rhombohedral Ni₃PdPt₃ [R3̄] | DFT (r2SCAN) | calculated bandgap 0.00 eV
tetragonal NbN [I4₁md] | DFT (r2SCAN) | average atomic basin volume of niobium from Bader analysis 11.6 Å^3 | average atomic basin volume of nitrogen from Bader analysis 10.2 Å^3